orthorhombic CsLiCu₂Br₄ (cesium lithium copper bromide) (space group I222) | LDA | calculated band gap 2.23 eV
rhombohedral KNCO (space group R3m), (112̄0) surface, 12.5 Å film | HISS | calculated band gap 6.18 eV
Zr2Ag3 (space group I4/mmm) | LDA | calculated band gap 0.00 eV
rhombohedral Ni₂AuSn₄ intermetallic (space group R3̄m), (101̄1) surface, 7.2 Å film | HSE06 | calculated band gap 0.00 eV
monoclinic Cd₃BeSeTe₃ (space group Cm) | HSE06 | calculated band gap 1.65 eV
tetragonal MgRh₃In₂ intermetallic (space group P4/mmm) | HSE06 | calculated band gap 0.00 eV
Pt₃S₂Te₄, two-dimensional structure | r²SCAN | calculated band gap 0.58 eV
tetragonal K₂CdSnS₄ (potassium cadmium tin sulfide) (space group I4̄2m), (100) surface, 15.4 Å film | HSE12s | calculated band gap 3.41 eV [observed: bulk K2CdSnS4 (monoclinic): band gap 2.2 eV]
InAl2As2Sb (space group I-4m2) | HSE03 | calculated band gap 1.22 eV
tetragonal BaZn₂Bi₂ intermetallic (space group I4/mmm), (100) surface, 7.5 Å film | HSE06 | calculated band gap 0.00 eV
MgLaCu (space group P-62m), (10-10) surface, 6.6 Å film | HSE06 | calculated band gap 0.00 eV
hexagonal Zr₄GaSnC₂ (zirconium gallium tin carbide) (space group P6̄m2), (112̄0) surface, 5.0 Å film | LDA | calculated band gap 0.00 eV